Simulation summary

When Nb3As3I2Br in Cm, no. 8 is calculated with PBE, the volume is 25.6 Å³/atom.